DFT results

At the r2SCAN level, the (102) face of Ni4YGe2 in #62 (nonmagnetic calculation) shows an electron work function of 3.5 eV.
At the r2SCAN level, Al6NbZr in #123 shows an average volume per atom of 17 Å^3/atom.
According to r2SCAN, the (110) face of In3Ba7O2 in #65 has an electron work function of 2.1 eV.
At the r2SCANh level, Ta2Ba3O8 in #166 shows an electronic part of the relative permittivity (εel) of 3.36, a lowest zone-centre optical mode frequency of -47 cm⁻¹ and an ω_max(Γ) with LO–TO splitting of 899 cm⁻¹.
At the r2SCAN+rVV10 level, the (20-21) face of Zn2CaAs2 in #164 shows a surface energy γ of 0.8 J m-2.
According to Boltzmann equation in r2SCAN, with Li's mass set to 65.4, ilmenite-type LiAsO3 in R-3 (temperature: 300, mass of: Li, mass: 65.4) has an average lattice thermal conductivity at room temperature (BTE, r2SCAN) with the atomic mass of one element changed of 7.95 W m-1 K-1, a lattice thermal conductivity along the most conductive direction at room temperature (BTE, r2SCAN, atomic mass of one element changed) of 10.39 W m-1 K-1, a r2SCAN BTE phonon thermal conductivity κph in the direction of poorest heat conduction at room temperature, with one element assigned a different mass of 3.06 W m-1 K-1, a ratio of maximum to minimum directional lattice thermal conductivity at room temperature from the Boltzmann transport equation with r2SCAN and an altered atomic mass for one element of 3.40, a κ_lat (avg., isotopically pure, 300 K, r2SCAN-BTE, mass of one element modified) of 8.13 W m-1 K-1 and an average frequency-normalised phonon broadening at room temperature from Boltzmann transport in r2SCAN with a modified mass for one element of 1.45 %.
According to PBE0, of the electrons alone, at long wavelengths, rhodium sesquioxide (Rh2O3) in #167 has a birefringence δ of 0.146 and a refractive index of 2.909.
At the strained cells' levels (r2SCAN, without spin-orbit coupling) level, Bi2Ca4O in #139 shows a deformation potential constant for holes of 2.8 eV.
According to r2SCAN, Ti4GaN3 in #194 has a bulk elastic modulus of 217 GPa.
At the r2SCAN level, MgK2S2 in #72 shows a largest principal value of the r2SCAN BTE lattice thermal conductivity tensor at room temperature of 2.29 W m-1 K-1.
At the DD-r2SCANH with spin-orbit coupling level, glaserite-type thallium(I) molybdate in #164 shows a calculated band gap of 4.5 eV.
According to HSE06, Cu3Dy3Sb4 in #220 has an average volume per atom of 22 Å^3/atom.
According to r2SCAN+rVV10, NaInSe2 in R-3m has a density ρ of 5.20 g/cm³, an energy relative to the most stable decomposition products of -62 meV per atom and a cohesive energy of the solid of 3.30 eV atom⁻¹.
According to r2SCAN, strontium cyanate (SrC2O2N2) in #9 has a modulus of elasticity in shear of 20 GPa and an elastic modulus (E) of 53 GPa.
At the r2SCAN+rVV10 level, the (20-1) surface of Hg2ReO5 in P-1 shows a surface energy γ of 0.4 J m-2.
According to TASK, MgAl2GeN4 in I-42m has a calculated Eg,dir^TASK − Eg,fund^TASK of 0.00 eV.
At the r2SCAN level, Al3PtY3Ge2 in #189 shows a bulk elastic modulus of 98 GPa.
According to r2SCAN, Rh3LaGe2 in #194 has a modulus of elasticity in shear of 43 GPa and an elastic modulus (E) of 117 GPa.
According to optB86b-vdW, 2H-WS2 in P63/mmc has a magnetic moment per atom of 0.0 μ_B/atom.
At the OFR2 level, ε1-tricopper germanide shows a magnetic moment per atom of 0.0 μ_B/atom.
According to r2SCAN, the (21-31) face of C3A (Ca3Al2O6) in #148 has a surface energy γ of 1.2 J m-2.
At the r2SCAN level, the (1-11) surface of Cu4Au3Al2 in P-1 shows an electron work function of 4.8 eV.
At the r2SCAN+U level, MnMg6CaO8 in #123 shows a modulus of elasticity in shear of 110 GPa and an elastic modulus (E) of 267 GPa.
According to r2SCAN, La2ON in R-3m has a polarization contrast in reflectance at 633 nm of 3 points, an imaginary part of the interband dielectric function averaged over 800–2500 nm of 0.6, a spectrally averaged (700–1350 nm) volume-normalised absorption of a small nanosphere in water of 39.0 μm² per μm³ and a spectrally averaged (400–700 nm) volume-normalised absorption of a small nanosphere in water of 14.4 μm² per μm³.
According to Boltzmann equation in the hybrid HSE06, with Mg's mass set to 200, MgNi4O8 in R-3m (temperature: 300, mass of: Mg, mass: 200.0) has a mean relative phonon linewidth at room temperature (BTE, HSE06, one element's mass changed) of 0.80 %, a relative coherence contribution to the lattice thermal conductivity at room temperature (BTE, HSE06, mass of one element modified) of 2.04 %, a Γ_4ph/Γ_total of heat-carrying modes (300 K, BTE, HSE06, modified mass for one element) of 5.0 % and a median mean free path for heat conduction at room temperature from the phonon Boltzmann equation with HSE06 and a modified mass for one element of 35.6 nm.
At the r2SCAN level, Cd3Te2S in Cc shows an average volume per atom of 32 Å^3/atom.
At the G0W0 from r2SCAN level, HgAs2 in P-3m1 shows an onset of fast impact ionization (II) by conduction electrons in one-shot GW of 3.96 eV, a calculated G₀W₀ bandgap Eg entering the impact ionisation rates of 0.98 eV, a fast impact ionisation onset E_onset for holes (G₀W₀) of 4.1 eV and an electron lifetime τ(Ec + 15 eV) from G_0W_0 of 0.47 fs.
According to PBEsol, the (110) face of AlTc2 in #139 has a surface energy γ of 2.7 J m-2.
At the r2SCAN level, Mg2Ca2As2O in #12 shows a density ρ of 3.48 g/cm³, an energy relative to the most stable decomposition products of 167 meV per atom and a cohesive energy of the solid of 3.90 eV atom⁻¹.
According to r2SCAN, the (111) face of Ir2HfMg in #225 has a surface energy γ of 2.6 J m-2.
According to r2SCAN, ZnBeSi2P4 in #82 has an E_f of -0.4 eV atom⁻¹.
At the r2SCAN level, Al9Cu3Na in #12 shows a bulk elastic modulus of 91 GPa.